Task: estimate the DFT-r2SCAN result for La2GdAcO6 (P21).
Answer: ρ 7.43 g cm⁻³, formation energy ΔEcp relative to the most competing phases 56 meV atom⁻¹ and cohesive energy 6.86 eV/atom

Task: estimate the DFT-r2SCAN result for Sr2Pt2H (P-6m2).
Answer: ρ 7.83 g cm⁻³, formation energy ΔEcp relative to the most competing phases 46 meV atom⁻¹, cohesive energy 4.26 eV/atom and DOS at the Fermi level 0.26 per eV per atom

Task: estimate the r2SCAN+U result for monoclinic Bi3CoWO9 (P21, #4).
Answer: ρ 9.07 g cm⁻³ and formation energy ΔEcp relative to the most competing phases 50 meV atom⁻¹

Task: estimate the DFT-r2SCAN result for NaYO2 (R-3m).
Answer: ρ 4.34 g cm⁻³, formation energy ΔEcp relative to the most competing phases 10 meV atom⁻¹ and cohesive energy 5.76 eV/atom

Task: estimate the DFT-r2SCAN result for rhombohedral NbAsSeS (R-3m, #166).
Answer: ρ 4.95 g cm⁻³, formation energy ΔEcp relative to the most competing phases 16 meV atom⁻¹, cohesive energy 4.52 eV/atom and DOS at the Fermi level 0.40 per eV per atom

When Lu2Te3 (Fddd) is measured, the density is 7.8 g/cm³.
Task: estimate the r2SCAN+rVV10 result for Lu2Te3 (Cmc21).
Answer: ρ 7.45 g cm⁻³, formation energy ΔEcp relative to the most competing phases 6 meV atom⁻¹ and cohesive energy 4.88 eV/atom

Task: estimate the r2SCAN+rVV10 result for SrMg2Bi2 (P-3m1).
Answer: ρ 5.82 g cm⁻³, formation energy ΔEcp relative to the most competing phases -105 meV atom⁻¹ and cohesive energy 2.89 eV/atom

Q: What does DFT-r2SCAN give for Cs3AcAsO3(AsO4) (P3m1)?
A: The ρ is 5.23 g cm⁻³, the formation energy ΔEcp relative to the most competing phases is 4 meV atom⁻¹ and the cohesive energy is 4.58 eV/atom.